DFT results

Formula; Symmetry; Functional; Remark; Result
PbInN; P4/nmm, tetragonal; MVS; -; average DOS within approximately ±0.2 eV of the Fermi level 0.273 states/eV per atom
C₂₄H₁₀F₂₄N₁₀Co₂; P1̄, triclinic; r2SCAN+rVV10; -; ΔEf -0.82 eV per atom
WTa₃Te₈; P6̄m2, hexagonal; r2SCAN+rVV10; -; "lattice parameter a 3.652 angstrom; unit cell dimension c 28.25 angstrom; density 8.893 g/cc; mean distance to the closest neighbouring atom 2.780 angstrom; d_min(W–first shell) 2.747 angstrom; longest W–neighbour distance in the first coordination sphere 2.747 angstrom"
Ga₂BNP₂; Cm, monoclinic; DFT (PBEsol); doubtful: the gap is so narrow that the bands may be inverted; directional harmonic mean hole mass ⟨1/mh*⟩⁻¹ 0.281 m_0
CsCu₂P; I4₁/amd, tetragonal; DFT (PBEsol); -; calculated band gap 0.81 eV
strontium titanate; I4/m, tetragonal; r2SCAN meta-GGA; -; directional harmonic mean hole mass ⟨1/mh*⟩⁻¹ 2.296 m_0
carbon dioxide; Fm3̄m, cubic; HSE06 hybrid DFT; -; "average DOS within approximately ±0.2 eV of the Fermi level 0.422 states/eV per atom; mean magnitude of the group velocity on the Fermi surface 4.707 10⁵ m/s"
ZrRuFeSn; F4̄3m, cubic; optPBE-vdW; -; ΔEf -0.38 eV per atom